Relaxed structures from a DFT study of Ni on Si's site at the 90° Shockley partial in Si (Fd-3m)

They can include metastable forms and reference structures, such as a clean host or a free molecule. Learned potentials proposed many of the starting structures, and made any amorphous part.

The defect in the dipole's cell (NiSi575), relaxed in r2SCAN:
576
Lattice="18.8433 -18.9121 -0.0004 21.0148 18.9121 -0.0003 0 0 15.3992" pbc="T T T"
Si 16.443 -13.001 0.044
Si 23.08 -12.991 0.043
Si 18.661 -12.209 0.037
Si 25.253 -12.157 0.035
Si 11.928 -9.857 0.031
Si 14.166 -9.054 -0.002
Si 9.707 -5.789 0.046
Si 30.713 5.784 0.046
Si 32.941 6.653 0.049
Si 26.255 9.057 0.001
Si 28.495 9.855 0.032
Si 21.753 12.211 0.034
Si 17.334 13.008 0.031
Si 23.969 12.999 0.045
Si 21.002 -16.153 0.099
Si 16.533 -15.362 0.083
Si 7.476 -6.657 0.051
Si 9.698 -3.372 0.066
Si 31.776 -2.857 0.117
Si 5.067 -2.748 0.106
Si 35.33 2.743 0.093
Si 8.647 2.901 0.127
Si 30.711 3.361 0.069
Si 4.335 3.568 0.1
Si 17.23 15.359 0.086
Si 23.87 15.358 0.087
Si 19.407 16.164 0.086
Si 37.877 -0.4 0.153
Si 2.475 0.402 0.188
Si 35.579 0.379 0.189
Si 4.735 -0.392 0.258
Si 9.092 0.621 0.531
Si 31.285 -0.596 0.58
Si 11.364 0.631 1.422
Si 29.038 -0.622 1.494
Si 15.75 -0.394 1.689
Si 24.665 0.409 1.723
Si 26.365 -5.93 1.848
Si 26.425 -3.594 1.816
Si 13.152 -3.474 1.822
Si 19.901 -3.541 1.829
Si 28.635 -2.908 1.8
Si 15.453 -2.74 1.818
Si 22.137 -2.735 1.822
Si 22.41 -0.385 1.768
Si 18.015 0.397 1.753
Si 18.286 2.748 1.814
Si 24.966 2.754 1.833
Si 11.777 2.914 1.781
Si 20.524 3.549 1.828
Si 27.261 3.494 1.848
Si 13.991 3.601 1.799
Si 14.051 5.942 1.837
Si 15.292 -9.842 1.928
Si 21.942 -9.848 1.917
Si 28.519 -9.796 1.865
Si 17.524 -9.057 1.916
Si 24.138 -9.041 1.907
Si 30.739 -6.789 1.862
Si 17.559 -6.693 1.875
Si 24.161 -6.698 1.868
Si 13.086 -5.856 1.878
Si 19.792 -5.901 1.867
Si 20.631 5.908 1.865
Si 27.332 5.87 1.891
Si 16.254 6.718 1.854
Si 22.864 6.699 1.877
Si 9.684 6.8 1.859
Si 16.273 9.068 1.886
Si 22.898 9.063 1.915
Si 11.903 9.809 1.864
Si 25.13 9.848 1.929
Si 18.475 9.856 1.909
Si 18.436 12.21 1.949
Si 17.679 -16.148 2.014
Si 19.88 -15.355 2.013
Si 13.087 -13.021 1.98
Si 19.778 -12.998 1.968
Si 15.313 -12.213 1.965
Si 21.977 -12.202 1.961
Si 10.814 -9.03 1.958
Si 10.828 -6.623 1.959
Si 32.914 -5.972 1.953
Si 6.32 -5.888 1.981
Si 32.856 -3.642 2.019
Si 6.246 -3.515 2.018
Si 34.986 -2.758 2.027
Si 8.468 -2.649 2.028
Si 31.951 2.659 2.033
Si 5.435 2.769 2.035
Si 34.172 3.519 2.014
Si 7.565 3.661 2.039
Si 7.505 5.993 1.966
Si 29.594 6.624 1.961
Si 29.61 9.03 1.959
Si 25.107 12.219 1.965
Si 20.634 13.005 1.961
Si 20.528 15.361 2.004
Si 22.726 16.152 2.016
Si 1.383 -0.402 2.091
Si 38.975 0.401 2.075
Si 34.603 -0.413 2.192
Si 5.805 0.422 2.205
Si 8.086 -0.31 2.389
Si 32.333 0.33 2.407
Si 12.379 -0.302 3.419
Si 28.037 0.315 3.47
Si 25.748 -0.396 3.619
Si 14.676 0.409 3.592
Si 29.648 -3.749 3.743
Si 25.422 -2.74 3.731
Si 12.028 -2.645 3.74
Si 19.084 -0.397 3.69
Si 21.338 0.41 3.699
Si 14.998 2.755 3.718
Si 17.22 3.547 3.741
Si 10.772 3.759 3.733
Si 18.636 -9.844 3.847
Si 25.223 -9.826 3.837
Si 14.168 -9.051 3.849
Si 27.42 -9.05 3.792
Si 20.851 -9.049 3.837
Si 14.199 -6.669 3.808
Si 20.883 -6.691 3.798
Si 27.424 -6.731 3.775
Si 29.643 -6.053 3.774
Si 16.454 -5.902 3.795
Si 23.098 -5.887 3.789
Si 16.554 -3.538 3.75
Si 23.202 -3.531 3.751
Si 18.815 -2.749 3.751
Si 28.393 2.659 3.757
Si 21.607 2.762 3.753
Si 23.866 3.552 3.762
Si 17.32 5.908 3.778
Si 23.968 5.914 3.801
Si 10.778 6.064 3.772
Si 12.998 6.741 3.77
Si 19.539 6.699 3.794
Si 26.222 6.683 3.817
Si 13.002 9.06 3.79
Si 19.569 9.057 3.829
Si 15.198 9.837 3.826
Si 21.785 9.85 3.844
Si 20.999 -16.154 3.946
Si 16.55 -15.351 3.937
Si 16.452 -12.992 3.896
Si 23.078 -12.993 3.893
Si 18.667 -12.204 3.888
Si 25.251 -12.159 3.885
Si 11.929 -9.852 3.883
Si 7.477 -6.658 3.902
Si 9.707 -5.789 3.897
Si 9.697 -3.371 3.917
Si 30.724 3.381 3.924
Si 4.333 3.566 3.948
Si 30.715 5.794 3.9
Si 32.947 6.66 3.901
Si 26.253 9.061 3.853
Si 28.496 9.853 3.885
Si 15.171 12.168 3.867
Si 21.752 12.211 3.88
Si 17.344 12.999 3.882
Si 23.968 12.999 3.893
Si 17.248 15.351 3.935
Si 23.87 15.359 3.934
Si 19.422 16.16 3.941
Si 31.774 -2.883 3.957
Si 5.066 -2.748 3.953
Si 37.945 -0.395 4.027
Si 2.467 0.4 4.024
Si 35.354 2.756 3.95
Si 8.646 2.898 3.977
Si 4.729 -0.393 4.099
Si 35.692 0.402 4.08
Si 31.329 -0.609 4.385
Si 9.09 0.619 4.381
Si 29.071 -0.616 5.311
Si 11.361 0.63 5.273
Si 15.752 -0.394 5.545
Si 28.649 -2.899 5.643
Si 22.421 -0.385 5.616
Si 18.017 0.399 5.613
Si 24.682 0.407 5.568
Si 11.775 2.913 5.633
Si 28.519 -9.798 5.714
Si 30.739 -6.787 5.708
Si 17.561 -6.692 5.726
Si 24.165 -6.693 5.718
Si 13.086 -5.856 5.729
Si 19.793 -5.9 5.719
Si 26.37 -5.923 5.695
Si 26.435 -3.585 5.661
Si 13.152 -3.473 5.674
Si 19.902 -3.54 5.68
Si 15.453 -2.74 5.67
Si 22.138 -2.734 5.672
Si 18.286 2.751 5.666
Si 24.973 2.753 5.678
Si 27.271 3.488 5.686
Si 13.99 3.6 5.652
Si 20.523 3.55 5.683
Si 14.051 5.94 5.693
Si 20.629 5.91 5.717
Si 27.336 5.866 5.735
Si 16.257 6.711 5.713
Si 22.863 6.7 5.731
Si 9.683 6.799 5.708
Si 11.902 9.81 5.712
Si 13.091 -13.021 5.83
Si 19.783 -12.995 5.819
Si 15.317 -12.212 5.816
Si 21.981 -12.199 5.812
Si 15.294 -9.841 5.779
Si 21.945 -9.844 5.767
Si 17.525 -9.056 5.767
Si 10.814 -9.03 5.81
Si 24.141 -9.037 5.757
Si 10.828 -6.623 5.811
Si 32.92 -5.987 5.797
Si 6.317 -5.885 5.83
Si 7.504 5.992 5.816
Si 29.598 6.618 5.819
Si 29.611 9.027 5.813
Si 16.278 9.056 5.752
Si 22.896 9.064 5.767
Si 25.128 9.849 5.782
Si 18.479 9.85 5.76
Si 18.446 12.202 5.799
Si 25.104 12.22 5.816
Si 20.642 13.001 5.813
Si 17.692 -16.144 5.869
Si 19.888 -15.35 5.866
Si 32.867 -3.661 5.854
Si 6.243 -3.512 5.867
Si 34.994 -2.767 5.867
Si 8.465 -2.648 5.878
Si 39.027 0.41 5.941
Si 31.961 2.653 5.881
Si 5.432 2.768 5.885
Si 34.179 3.52 5.866
Si 7.562 3.66 5.888
Si 20.541 15.356 5.856
Si 22.736 16.151 5.868
Si 1.415 -0.401 5.951
Si 34.637 -0.42 6.026
Si 5.795 0.42 6.053
Si 8.08 -0.31 6.238
Si 32.368 0.319 6.218
Si 12.376 -0.303 7.269
Si 28.065 0.324 7.305
Si 14.671 0.408 7.442
Si 19.103 -0.397 7.546
Si 25.775 -0.393 7.462
Si 27.422 -9.047 7.641
Si 20.888 -6.689 7.648
Si 27.427 -6.727 7.622
Si 29.645 -6.048 7.621
Si 16.454 -5.903 7.646
Si 23.103 -5.883 7.639
Si 29.659 -3.745 7.586
Si 16.557 -3.538 7.602
Si 23.207 -3.527 7.599
Si 18.82 -2.748 7.603
Si 25.429 -2.734 7.576
Si 12.027 -2.646 7.59
Si 21.369 0.406 7.56
Si 28.4 2.663 7.599
Si 14.998 2.752 7.569
Si 21.615 2.759 7.605
Si 17.22 3.544 7.595
Si 23.877 3.544 7.614
Si 10.771 3.762 7.584
Si 17.322 5.902 7.634
Si 10.778 6.069 7.623
Si 12.996 6.75 7.623
Si 19.538 6.7 7.646
Si 12.999 9.073 7.644
Si 16.454 -12.994 7.746
Si 23.08 -12.992 7.744
Si 18.669 -12.204 7.739
Si 25.253 -12.157 7.736
Si 11.929 -9.858 7.734
Si 18.638 -9.844 7.698
Si 25.225 -9.823 7.687
Si 14.167 -9.054 7.7
Si 20.853 -9.048 7.688
Si 7.474 -6.654 7.75
Si 14.199 -6.671 7.659
Si 9.706 -5.788 7.746
Si 23.972 5.908 7.651
Si 26.226 6.675 7.667
Si 19.571 9.058 7.684
Si 26.254 9.057 7.702
Si 15.195 9.849 7.683
Si 21.786 9.851 7.696
Si 28.493 9.86 7.732
Si 15.168 12.186 7.729
Si 21.754 12.211 7.735
Si 17.35 12.992 7.728
Si 23.969 13 7.747
Si 21.002 -16.153 7.801
Si 16.552 -15.353 7.789
Si 9.696 -3.371 7.767
Si 31.794 -2.903 7.785
Si 5.067 -2.747 7.807
Si 35.359 2.746 7.799
Si 8.645 2.9 7.827
Si 30.736 3.342 7.789
Si 4.335 3.568 7.801
Si 30.721 5.772 7.756
Si 32.946 6.651 7.752
Si 17.26 15.339 7.773
Si 23.87 15.36 7.789
Si 19.43 16.158 7.787
Si 37.964 -0.397 7.869
Si 2.474 0.402 7.891
Si 35.718 0.395 7.915
Si 4.733 -0.392 7.96
Si 31.388 -0.624 8.19
Si 9.086 0.621 8.23
Si 29.14 -0.603 9.131
Si 11.359 0.63 9.122
Si 15.75 -0.394 9.391
Si 24.754 0.395 9.444
Si 26.378 -5.912 9.542
Si 26.444 -3.575 9.503
Si 13.151 -3.474 9.523
Si 19.91 -3.54 9.531
Si 28.654 -2.871 9.477
Si 15.452 -2.741 9.519
Si 22.151 -2.734 9.526
Si 22.466 -0.388 9.481
Si 18.014 0.397 9.457
Si 18.288 2.748 9.516
Si 24.988 2.747 9.533
Si 11.774 2.913 9.482
Si 27.284 3.477 9.54
Si 13.989 3.6 9.501
Si 20.525 3.55 9.531
Si 14.051 5.94 9.541
Si 15.286 -9.856 9.628
Si 21.948 -9.843 9.618
Si 28.522 -9.785 9.565
Si 17.52 -9.064 9.617
Si 24.145 -9.032 9.607
Si 30.739 -6.759 9.564
Si 17.559 -6.697 9.576
Si 24.172 -6.688 9.568
Si 13.086 -5.856 9.579
Si 19.794 -5.901 9.568
Si 20.631 5.91 9.567
Si 27.34 5.86 9.587
Si 16.256 6.713 9.563
Si 22.864 6.7 9.579
Si 9.685 6.808 9.56
Si 16.277 9.059 9.603
Si 22.898 9.063 9.617
Si 11.903 9.83 9.567
Si 25.13 9.848 9.631
Si 18.477 9.854 9.613
Si 17.687 -16.149 9.723
Si 19.885 -15.352 9.718
Si 13.072 -13.058 9.679
Si 19.782 -12.996 9.671
Si 15.303 -12.234 9.665
Si 21.981 -12.197 9.663
Si 10.814 -9.029 9.658
Si 10.828 -6.622 9.659
Si 32.916 -5.951 9.66
Si 6.318 -5.886 9.681
Si 32.852 -3.608 9.732
Si 6.245 -3.513 9.719
Si 35.013 -2.784 9.702
Si 8.466 -2.648 9.728
Si 5.437 2.771 9.736
Si 34.157 3.462 9.717
Si 7.565 3.665 9.74
Si 7.508 5.998 9.667
Si 29.595 6.631 9.655
Si 29.609 9.035 9.655
Si 18.441 12.207 9.655
Si 25.106 12.219 9.666
Si 20.639 13.002 9.666
Si 20.534 15.358 9.711
Si 22.73 16.153 9.722
Si 1.4 -0.4 9.812
Si 39.001 0.402 9.808
Si 31.943 2.534 9.757
Si 34.683 -0.442 9.851
Si 5.802 0.423 9.908
Si 8.084 -0.309 10.091
Si 32.401 0.12 10.121
Si 12.376 -0.303 11.117
Si 28.263 0.295 11.213
Si 25.885 -0.413 11.34
Si 14.671 0.408 11.29
Si 29.702 -3.612 11.439
Si 16.557 -3.539 11.449
Si 18.819 -2.75 11.449
Si 25.457 -2.742 11.436
Si 12.027 -2.645 11.439
Si 19.095 -0.398 11.386
Si 21.356 0.407 11.392
Si 14.998 2.753 11.417
Si 17.22 3.544 11.443
Si 10.772 3.762 11.433
Si 18.635 -9.847 11.547
Si 25.241 -9.801 11.536
Si 14.168 -9.053 11.548
Si 20.851 -9.049 11.537
Si 27.441 -9.009 11.49
Si 14.2 -6.67 11.507
Si 20.89 -6.688 11.497
Si 27.458 -6.676 11.473
Si 29.679 -5.953 11.47
Si 16.454 -5.904 11.495
Si 23.108 -5.883 11.489
Si 23.223 -3.525 11.452
Si 28.423 2.663 11.458
Si 21.615 2.759 11.451
Si 23.877 3.546 11.458
Si 17.322 5.903 11.483
Si 23.972 5.909 11.499
Si 10.778 6.068 11.471
Si 12.996 6.748 11.469
Si 19.538 6.701 11.495
Si 26.226 6.676 11.514
Si 12.999 9.07 11.488
Si 19.57 9.059 11.534
Si 15.192 9.853 11.531
Si 21.786 9.851 11.546
Si 16.54 -15.364 11.64
Si 16.444 -13.004 11.597
Si 23.087 -12.982 11.594
Si 18.661 -12.209 11.589
Si 25.262 -12.141 11.585
Si 11.932 -9.855 11.58
Si 7.476 -6.656 11.601
Si 9.707 -5.789 11.596
Si 9.697 -3.371 11.617
Si 31.799 -2.59 11.581
Si 30.726 3.393 11.601
Si 30.72 5.804 11.585
Si 32.947 6.656 11.595
Si 26.255 9.057 11.551
Si 28.495 9.856 11.582
Si 15.159 12.193 11.577
Si 21.753 12.211 11.585
Si 17.342 12.999 11.586
Si 23.969 12.999 11.596
Si 17.241 15.347 11.636
Si 23.869 15.359 11.639
Si 19.416 16.158 11.644
Si 21.006 -16.149 11.651
Si 5.066 -2.747 11.657
Si 37.924 -0.401 11.744
Si 2.474 0.404 11.741
Si 35.342 2.728 11.654
Si 8.646 2.9 11.677
Si 4.34 3.574 11.65
Si 4.734 -0.391 11.809
Si 35.651 0.369 11.804
Ni 31.113 -0.448 11.929
Si 9.09 0.621 12.081
Si 11.361 0.631 12.971
Si 29.188 -0.583 13.209
Si 15.75 -0.395 13.239
Si 24.721 0.397 13.249
Si 22.444 -0.388 13.303
Si 18.014 0.397 13.302
Si 11.776 2.914 13.332
Si 13.99 3.601 13.35
Si 28.522 -9.784 13.411
Si 30.731 -6.76 13.398
Si 17.557 -6.699 13.424
Si 24.173 -6.689 13.418
Si 13.086 -5.856 13.427
Si 19.792 -5.903 13.416
Si 26.38 -5.914 13.4
Si 26.457 -3.578 13.375
Si 13.151 -3.474 13.372
Si 19.906 -3.542 13.377
Si 28.668 -2.865 13.378
Si 15.453 -2.741 13.367
Si 22.146 -2.736 13.369
Si 18.287 2.747 13.363
Si 24.983 2.746 13.376
Si 20.525 3.55 13.378
Si 27.28 3.48 13.386
Si 14.052 5.941 13.389
Si 20.631 5.909 13.415
Si 27.339 5.861 13.434
Si 16.256 6.713 13.411
Si 22.864 6.7 13.427
Si 9.686 6.809 13.406
Si 16.276 9.061 13.449
Si 11.902 9.831 13.406
Si 13.062 -13.056 13.527
Si 19.781 -12.996 13.519
Si 15.295 -12.236 13.514
Si 21.98 -12.198 13.511
Si 15.283 -9.857 13.478
Si 21.947 -9.843 13.466
Si 17.517 -9.066 13.466
Si 10.814 -9.031 13.506
Si 24.144 -9.033 13.457
Si 10.828 -6.624 13.508
Si 6.319 -5.887 13.531
Si 32.884 -5.897 13.47
Si 32.807 -3.529 13.51
Si 31.881 2.599 13.549
Si 7.508 5.998 13.516
Si 29.597 6.623 13.507
Si 29.61 9.029 13.508
Si 22.898 9.063 13.466
Si 25.13 9.848 13.479
Si 18.476 9.856 13.463
Si 18.44 12.209 13.505
Si 25.107 12.219 13.515
Si 20.638 13.002 13.515
Si 17.685 -16.149 13.57
Si 19.884 -15.352 13.566
Si 6.245 -3.513 13.568
Si 34.978 -2.758 13.564
Si 8.466 -2.648 13.578
Si 5.437 2.771 13.585
Si 34.132 3.466 13.558
Si 7.566 3.665 13.589
Si 20.531 15.357 13.56
Si 22.728 16.152 13.571
Si 1.4 -0.401 13.659
Si 34.448 -0.448 13.688
Si 39.001 0.404 13.653
Si 32.023 0.192 13.84
Si 5.803 0.423 13.757
Si 8.085 -0.309 13.94
Si 12.377 -0.303 14.966
Si 28.009 0.331 15.059
Si 14.672 0.407 15.138
Si 19.095 -0.398 15.232
Si 25.734 -0.399 15.183
Si 21.356 0.407 15.235
Si 27.422 -9.046 15.342
Si 20.884 -6.692 15.346
Si 27.428 -6.727 15.327
Si 29.647 -6.052 15.329
Si 16.453 -5.903 15.344
Si 23.099 -5.888 15.337
Si 29.66 -3.751 15.306
Si 16.556 -3.539 15.298
Si 23.202 -3.532 15.301
Si 18.819 -2.749 15.297
Si 25.424 -2.744 15.284
Si 12.027 -2.646 15.288
Si 28.378 2.666 15.323
Si 14.998 2.752 15.266
Si 21.613 2.759 15.299
Si 17.22 3.543 15.291
Si 23.874 3.546 15.304
Si 10.773 3.764 15.282
Si 17.322 5.902 15.33
Si 23.972 5.909 15.347
Si 10.779 6.07 15.319
Si 19.539 6.7 15.344
Si 12.997 6.752 15.316
Si 12.997 9.075 15.333
Si 18.634 -9.848 15.395
Si 25.225 -9.823 15.386
Si 20.849 -9.052 15.386
Si 14.199 -6.671 15.356
Si 26.226 6.676 15.363
Si 19.571 9.058 15.382
Si 15.185 9.873 15.363
Si 21.786 9.851 15.395
Si 15.146 12.221 15.396
